First-principles data

Task: estimate the r²SCAN on r²SCAN+rVV10 geometries result for a surface Mo atom (bonded to 2 O and 10 Mo, and to Cl of the adsorbate; 1.1 Å below the adsorbate-free surface's top heavy atom) beside reacted SiMe3Cl (split into C3H9Si (on O) and Cl (on Mo)) on (110) surface of molybdenum with a 2×1 superstructure of oxygen in threefold hollows at half-monolayer coverage (coverage 0.89 × 10¹⁴ cm⁻²) (remark: other products may be lower).
Answer: Mo Bader charge (ground state) 0.72 e and Bader atomic charge q(Mo) in the core-hole final state, hole charge counted 0.26 e